Calculated properties

We ran DFT-HSE06 on NbLaCaBaO6 (space group I-4) (remark: doubtful: it includes the strain energy of another functional's geometry) and found that its alloy formation enthalpy from the I4/m parent compounds Ba2LaNbO6 and Ca2LaNbO6 is -5.671 meV/atom.